Calculations on chromium on the zirconium site in rock-salt ZrN (space group Fm-3m) (12.5% Cr-doped) with PBEsol+SOC yield a density of states within about 0.4 eV of the Fermi level of 0.448 states/eV per atom, a net spin moment of the cell of 1.796 μB, a largest spin moment on one atom of 2.048 μB and a largest orbital moment on one atom, in size of 0.029 μB.
With MACE-MPA-0 (machine-learned potential), we obtain for the (010) surface of Zr2VN3 (space group Immm) (6.7 Å film) a surface energy of 1.42 J/m2.
Calculations on the (1 0 0) surface of tetragonal Ti3Al (space group I4/mmm) (t_film = 7.9 Å) with HSE12s yield a work function of 3.91 eV.
Calculations on chalcopyrite AgAlSe2 with DFT-HSE06 yield a shear modulus (Hill average) of 19.31 GPa, a Young's modulus (Hill average) of 52.05 GPa, an elastic constant C11 of 76.45 GPa, an elastic constant C12 of 47.69 GPa, an elastic constant C13 of 48.82 GPa and an elastic constant C33 of 68.58 GPa.